Simulation summary

Within HSE06, the (001) surface of In6GaBi2 in C2/m (7.9 Å film) is found to have an E_vac − EF of 3.7 eV. Within HSE06, Mg3Pd3Ga2(110) in Cmcm (film 7.7 angstroms in thickness) is found to have an E_vac − EF of 3.9 eV. BaPtGa(001) in P213 (film 13.6 angstroms in thickness) was studied in r2SCAN+rVV10+SOC, where its E_vac − EF equals 3.0 eV. SrCuPtGe2(100) in I-4m2 (film 10.7 angstroms in thickness) was studied in r2SCAN+SOC, where its E_vac − EF equals 3.8 eV. BaSr2In3(101) in P4/mmm (film 7.7 angstroms in thickness) was studied in v2-sregTM, where its E_vac − EF equals 3.0 eV. Within r2SCAN, a thin film exposing the (110) face of Sc3RuAg2 (ca. 9 Å thick, in the ordered crystal's own setting, outermost Ag sites occupied by Cd) is found to have an E_vac − EF of 4.0 eV. A (001) film of VFe2Pt2 (about 8 Å thick ({110} on the underlying tetragonal axes), with Ir for the outermost Pt) was studied in r2SCAN (remark: doubtful), where its E_vac − EF equals 4.6 eV. ZrIn2Al(100) in I4/mmm (film 4.1 angstroms in thickness) was studied in r2SCAN, where its E_vac − EF equals 4.0 eV. Y2SiS(101) in I41/amd (film 10.1 angstroms in thickness) was studied in r2SCAN+SOC, where its E_vac − EF equals 4.1 eV. Within r2SCAN, the (10-10) surface of Co2Ni2Cu in P-3m1 (4.3 Å film) is found to have an E_vac − EF of 4.3 eV. Within r2SCAN, the (110) surface of Ba3CuIn in C2/m (8.4 Å film) is found to have an E_vac − EF of 2.1 eV. A thin film exposing the (11-20) face of Ta3TiC4 (slab thickness ca. 8 Å, Miller indices {110} in the underlying cubic lattice, V substitution at the outermost Ta positions) was studied in r2SCAN, where its E_vac − EF equals 4.2 eV.